Simulation summary

r2SCAN-D4/SMD//B3LYP-D4 run on the aqueous cleavage of the Hf-O bond of Hf(OH)3-OY(OH)2(H2O) (a cluster model of doped or mixed HfO2) by acid hydrolysis with H3O⁺, 3 further explicit waters, etchant at 1 mol/L, hydrolysis (remark: this method missed its lab check; includes the metal's uptake of water; the metal may hold too few waters; forms with a further bridge, which can be much lower, were left out) finished: Gibbs free energy of the reactant complex relative to the separated reactants at 25 °C = -132.8 kJ mol⁻¹, Gibbs energy of the transition state relative to the separated reactants (Hf-O breaks and H transfer, 25 °C) = -99.3 kJ/mol
r2SCAN+rVV10//rev-vdW-DF2 run on MoO2I2* → MoO2I* + I* on Mo(110) precovered with 8.9 C/nm², 1.12 nm² cell (remark: this method puts whole depositions too far uphill; the surface itself rearranges; the layer rearranges into a higher form than its reference, and a lower one may exist; it may split as it lands; the layer has a lower arrangement that the search missed; may include a further rebuilding of the surface; the products may have a lower form, or attract) finished: ΔE of reaction with adsorbates at infinite separation = 0.31 eV
HSE06 ΔSCF on r2SCAN+rVV10 geometries run on clean (100)-oriented MgO surface, surface Mg atom (bonded to 5 O, and to O of the adsorbate; 0.1 Å above the adsorbate-free surface's top heavy atom; one of 2 alike) beside intact adsorbed CO2, coverage 0.71 per nm² finished: Mg 2p3/2 BE shift from the substrate signal = 0.85 eV
rev-vdW-DF2 run on adsorbed CH3C on the Si termination of C49-TiSi2(021) (indexed with a < c < b) (remark: this method missed its lab check) finished: formation energy with CH4(g) and H2(g) as reference states = 1.42 eV